DFT results

With r²SCANh, we obtain for CsK2NaGe2Si2 (Pnma, No. 62) an average volume per atom of 33.2 A^3/atom.